Within r²SCAN, a (2 1 1)-oriented cubic Zr₃Ni₆Al₂ surface in Im-3m (non-spin-polarized) is found to have a surface formation energy of 2.30 J m-2.